Mn4O5(OH)3 [Cm] by r²SCAN+U → bulk modulus 134 GPa